## (101) surface of α-cristobalite SiO$_{2}$ with a single-silanol density of 4.9 nm⁻², C atom (in a molecule with no bond to the surface; bonded to 3 H and C; one of 3 alike) of intact adsorbed PEt3, adsorbate coverage of 0.61 per nm²
r²SCAN ΔSCF on r²SCAN+rVV10 geometries results
remark: its lab check passed, but had no case like this
binding energy E$_{b}$ of the carbon 1s level with respect to the vacuum level of the surface without adsorbates (calibrated to one measured line): 290.33 eV